Calculated properties

Within LAK on r²SCAN geometries, an O atom (bonded to 1 In, 1 Ga and 1 Zn; 3.56 Å from the defect) at interstitial H (charge -1; as a hydroxyl; nearest metals Ga at 2.6 Å, Ga at 2.6 Å, Zn at 3.1 Å, Zn at 3.1 Å and Zn at 3.2 Å) in amorphous InGaZnO4 quenched at 3 K/ps (remark: such values missed their lab check; a learned potential made the glass; metals trap two of the electrons, and in HSE06 such forms are almost never as stable as charge +1; includes a lasting rearrangement of the glass) is found to have a quadrupole coupling C_Q of ¹⁷O of -1.60 MHz.
Within r²SCAN with semicore states, an O atom (bonded to 3 In at 2.05 to 2.26 Å) in a-InZnO (In:Zn = 2:1) (defect-free, melt-quenched sample 2) (remark: such values missed their lab check; a learned potential made the glass) is found to have a quadrupole coupling C_Q of ¹⁷O of 4.74 MHz.
Within r²SCAN, an O atom (bonded to 3 In and 1 Zn at 1.96 to 2.18 Å) in amorphous mixed oxide of indium, gallium and zinc in the atomic proportions 3:1:2 (defect-free, melt-quenched sample 6) (remark: such values missed their lab check; a learned potential made the glass) is found to have a quadrupole coupling C_Q of ¹⁷O of -0.93 MHz and a field-gradient asymmetry η of 0.27.
An O atom (bonded to 1 In and 2 Ga; 3.86 Å from the defect) at interstitial H (charge +1; as a hydroxyl; nearest metals In at 2.6 Å, In at 2.7 Å, Zn at 2.9 Å, In at 3.2 Å and In at 3.3 Å) in amorphous mixed oxide of indium, gallium and zinc in the atomic proportions 4:2:3 was studied in HSE06 on r²SCAN geometries (remark: such values missed their lab check; a learned potential made the glass), where its quadrupole coupling C_Q of ¹⁷O equals 3.74 MHz.
An O atom (bonded to 2 In and 2 Ga; 3.97 Å from the defect) at interstitial H (charge -1; as H on metal; nearest metals In at 1.9 Å, In at 2.2 Å, In at 2.6 Å, In at 3.2 Å and In at 3.3 Å) in amorphous In-Ga-Zn oxide (In:Ga:Zn = 10:1:1) was studied in HSE06 on r²SCAN geometries (remark: such values missed their lab check; a learned potential made the glass; usually not the lowest form at this charge), where its quadrupole coupling C_Q of ¹⁷O equals 1.77 MHz.
An O atom (bonded to 3 Ga; 2.63 Å from the defect) at interstitial H (charge -1; as a hydroxyl; nearest metals Ga at 2.4 Å, Zn at 2.5 Å, Zn at 2.5 Å, Ga at 2.8 Å and In at 3.0 Å) in amorphous In-Ga-Zn oxide (In:Ga:Zn = 1:4:1) was studied in r²SCAN (remark: such values missed their lab check; a learned potential made the glass; it may ionize in a larger cell; metals trap two of the electrons, and in HSE06 such forms are almost never as stable as charge +1), where its quadrupole coupling C_Q of ¹⁷O equals 4.64 MHz and its field-gradient asymmetry η equals 0.37.
An O atom (bonded to 3 In at 2.01 to 2.09 Å) in a-InZnO (In:Zn = 5:1) (defect-free, melt-quenched sample 1) was studied in r²SCAN with semicore states (remark: such values missed their lab check; a learned potential made the glass), where its quadrupole coupling C_Q of ¹⁷O equals 6.14 MHz.
An O atom (bonded to 2 In and 1 Ga at 1.87 to 2.15 Å) in amorphous mixed oxide of indium, gallium and zinc in the atomic proportions 2:2:1 (defect-free, melt-quenched sample 2) was studied in r²SCAN with semicore states (remark: such values missed their lab check; a learned potential made the glass), where its quadrupole coupling C_Q of ¹⁷O equals 6.17 MHz.
An O atom (bonded to 1 In, 1 Ga and 2 Zn; 3.99 Å from the defect) at interstitial H (charge -1; as H on metal; nearest metals Ga at 1.6 Å, Ga at 2.1 Å, Zn at 2.9 Å, Ga at 3.2 Å and Ga at 3.2 Å) in amorphous In-Ga-Zn oxide (In:Ga:Zn = 2:1:2) was studied in LAK on r²SCAN geometries (remark: such values missed their lab check; a learned potential made the glass; usually not the lowest form at this charge), where its quadrupole coupling C_Q of ¹⁷O equals 2.94 MHz.
Within HSE06 on r²SCAN geometries, an O atom (bonded to 3 In and 1 Ga; 3.89 Å from the defect) at an O vacancy (charge +2; the missing O was bonded to 2 In and 2 Zn; nearest metals In at 2.0 Å, Zn at 2.3 Å, Zn at 2.3 Å, In at 3.0 Å and Zn at 3.4 Å) in amorphous mixed oxide of indium, gallium and zinc in the atomic proportions 3:1:1 (remark: such values missed their lab check; a learned potential made the glass; includes a lasting rearrangement of the glass) is found to have a quadrupole coupling C_Q of ¹⁷O of -3.03 MHz.
An O atom (bonded to 2 Ga and 1 Zn; 3.52 Å from the defect) at an O vacancy (charge 0; the missing O was bonded to 2 Ga and 1 Zn; nearest metals Ga at 1.4 Å, Zn at 1.8 Å, Ga at 2.1 Å, Ga at 3.3 Å and Zn at 3.3 Å) in a-GaZnO (Ga:Zn = 1:1) was studied in HSE06 on r²SCAN geometries (remark: such values missed their lab check; a learned potential made the glass), where its quadrupole coupling C_Q of ¹⁷O equals 5.20 MHz.
An O atom (bonded to 3 Ga at 1.85 to 1.89 Å) in a-GaZnO (Ga:Zn = 5:1) (defect-free, melt-quenched sample 1) was studied in LAK on r²SCAN geometries (remark: such values missed their lab check; a learned potential made the glass), where its quadrupole coupling C_Q of ¹⁷O equals 5.09 MHz.
An O atom (bonded to 3 Ga; 3.01 Å from the defect) at interstitial H (charge -1; as a hydroxyl; nearest metals Ga at 2.6 Å, Ga at 2.6 Å, Ga at 2.8 Å, Ga at 2.8 Å and Ga at 2.9 Å) in am-Ga2O3 was studied in HSE06 on r²SCAN geometries (remark: such values missed their lab check; a learned potential made the glass; metals trap two of the electrons, and in HSE06 such forms are almost never as stable as charge +1), where its quadrupole coupling C_Q of ¹⁷O equals 6.85 MHz.
Within LAK on r²SCAN geometries, an O atom (bonded to 2 In and 2 Zn at 2.01 to 2.12 Å) in amorphous mixed oxide of indium, gallium and zinc in the atomic proportions 1:1:2 (defect-free, melt-quenched sample 6) (remark: such values missed their lab check; a learned potential made the glass) is found to have a quadrupole coupling C_Q of ¹⁷O of 1.94 MHz.
Within HSE06 on r²SCAN geometries, an O atom (bonded to 1 In and 3 Zn at 1.97 to 2.12 Å) in amorphous mixed oxide of indium, gallium and zinc in the atomic proportions 1:3:2 (defect-free, melt-quenched sample 1) (remark: such values missed their lab check; a learned potential made the glass) is found to have a quadrupole coupling C_Q of ¹⁷O of 1.54 MHz.
Within HSE06 on r²SCAN geometries, an O atom (bonded to 4 Zn; 2.83 Å from the defect) at an O vacancy holding two H (charge 0; as two H on metals; the missing O was bonded to 2 Ga and 1 Zn; nearest metals Zn at 1.9 Å, Ga at 1.9 Å, Ga at 2.1 Å, Ga at 3.0 Å and Ga at 3.1 Å) in amorphous In-Ga-Zn oxide (In:Ga:Zn = 1:1:4) (remark: such values missed their lab check; a learned potential made the glass; includes a lasting rearrangement of the glass; the sign means little, as η is near 1) is found to have a quadrupole coupling C_Q of ¹⁷O of -1.19 MHz.